S segregated to the Σ75 (3 -4 0)/(2 -11 10) asymmetric grain boundary (52.2°) in fcc Ir, lowest arrangement found, 3.61 solute atoms per nm² / GGA-PBEsol (remark: not checked against measurements; the solute changed the boundary's structure) / per-solute average segregation energy vs. the ground-state site in bulk Ir, negative if bound: -2.85 eV
amorphous phase of In-Ga-Zn-O with 1:1:2 cation stoichiometry, O atom (bonded to 1 Ga and 2 Zn at 1.83 to 1.99 Å), defect-free, quenched sample 5 / LAK on r2SCAN geometries (remark: such values missed their lab check; a learned potential made the glass) / C_Q (e²qQ/h) of ¹⁷O: 5.02 MHz
bare cubic TaN(100), distorted, Mo atom (bonded to 2 O and 2 Cl, and to N of the surface) of intact adsorbed MoO2Cl2, coverage 0.65 per nm² / PBEsol ΔSCF on r2SCAN+rVV10 geometries (remark: its lab check passed, but had no case like this; the thin slab distorts; the surface is metastable, as it has a lower form; the slab is probably too thin, so it may be 0.4 eV off; its calibration, in a metal, may not carry over; less sure for a transition metal in a compound) / binding energy of the Mo 3d5/2 photoemission line (zero at the Fermi level, calibrated using one measured line): 228.59 eV
amorphous phase of In-Ga-Zn-O with 4:2:3 cation stoichiometry, O atom (neighbours Zn at 1.91 Å (which has 4 O), Zn at 1.94 Å (4 O), In at 2.01 Å (5 O); 3.25 Å from the defect) at an O vacancy (charge +2; the missing O was bonded to 1 In, 1 Ga and 1 Zn; nearest metals Zn at 2.2 Å, In at 2.2 Å, Ga at 2.3 Å, Zn at 3.3 Å and In at 3.4 Å) / LAK on r2SCAN geometries (remark: such values missed their lab check; a learned potential made the glass) / C_Q (e²qQ/h) of ¹⁷O: -3.72 MHz / EFG tensor asymmetry: 0.78